Simulation summary

At the PBEsol (partly with r²SCAN force constants) + T-matrix and Boltzmann transport level, the Fe interstitial (Feᵢ) in 4H-carborundum (4H polytype, charge +2, no free-carrier scattering, 1e20 defects/cm³) (remark: the same calculation in r2SCAN missed its lab check on dopants that give free carriers; the defect's scattering is probably a little low) shows an average phonon-defect scattering rate at 2 THz of 0.39 ns⁻¹, an average phonon-defect scattering rate at 3 THz of 2.2 ns⁻¹, an average phonon-defect scattering rate at 4 THz of 7.5 ns⁻¹, an average phonon-defect scattering rate at 6 THz of 45 ns⁻¹, an average phonon-defect scattering rate at 8 THz of 130 ns⁻¹ and an average phonon-defect scattering rate at 12 THz of 120 ns⁻¹.
At the r²SCAN level, an O atom (bonded to 2 In and 1 Ga; 1.83 Å from the defect) at interstitial H (charge +1; as a hydroxyl; nearest metals In at 2.6 Å, In at 2.6 Å, In at 2.7 Å, Ga at 2.8 Å and In at 3.0 Å) in amorphous multicomponent oxide with In, Ga and Zn cations in a mole ratio of 4:2:3 (remark: not checked against measurements; a learned potential made the glass; without the cell's charged background, about 0.2 eV higher per unit of positive charge; with the core hole its sign may differ) shows an O 1s XPS binding energy shift (initial-state approximation) referenced to the mean of all O sites in the defect-free film of 0.03 eV and a ΔEB(O 1s, initial state) with respect to the same site in the defect-free cell of 0.40 eV.
According to transition-state theory on rev-vdW-DF2//r²SCAN+rVV10, bis(ethylcyclopentadienyl)ruthenium adsorbed on Ru(0001) (clean surface) (1.01 nm² cell, gas at 10 Pa) (remark: this method missed its lab check on desorption; crowded by its periodic images; the adsorbed molecule has a nearly broken bond) has a log10(θ) at adsorption-desorption equilibrium for the intact molecule, 250 °C, reactions ignored of 0.0.
According to r²SCAN+rVV10 on rescaled rev-vdW-DF2 geometries, W in place of one Pd atom 1.9 Å below the Pd(100) surface (remark: the same calculation in rev-vdW-DF2 missed its lab check on pure metals) has a ΔE_sub (W from W(s), Pd to Pd(s)) of -1.57 eV and a segregation energy E_seg with respect to the same type of site at a depth of 3.9 Å (negative if this site is favoured) of -0.15 eV.
According to LDA, the tetragonal polymorph of ZrO₂ (P42/nmc) with 6.25% of its cation sites taken by Gd and 6.25% by Ta (stress-free, one quasi-random Zr28Gd2Ta2O64 cell) (remark: the same calculation in r2SCAN+rVV10 missed its lab check) has a relative energy (polar Pca2_1 phase = 0) of 0.5 meV per formula unit.
According to PBEsol ΔSCF on HSE06 geometries, a Si atom (bonded to 1 F at 1.58 Å and 3 O at 1.58 to 1.66 Å; bonded to the added F; 1.5 Å into the amorphous SiO2 from the interface) at an O vacancy with added F (charge +1; 2.1 Å into the amorphous SiO2 from the interface) in a stack of a-SiO₂ on a-InGaZnO₄ (remark: atoms' shifts narrowly missed their lab check; one small model of the interface; includes a wider rearrangement of the stack; atoms move off their sites; the frozen core made Si's shifts 12% too large in test molecules) has a Si 2p binding energy shift relative to the average inside the defect-free amorphous SiO₂ of 0.29 eV, a Si 2p initial-state shift with respect to the average binding energy in the interior of the amorphous SiO₂ without the defect of 0.48 eV and a final-state shift ΔEFS(Si 2p) vs. the mean line inside a-SiO₂ without the defect of -0.19 eV.
At the GGA-PBEsol level, the jump of one host Ta atom into a neighboring Ta vacancy in Ta2Si [I4/mcm] (3.23 Å jump with fractional vector 0, -0.33, 0.5) (remark: not checked against measurements) shows an activation barrier for the jump of 4.48 eV.
According to HSE06, tetragonal (P42/nmc) ZrO₂ with uncompensated O vacancies on 6.25% of the O sites (stress-free, Zr32O60 cell) (remark: not checked against measurements) has a mean optical dielectric constant of 5.70.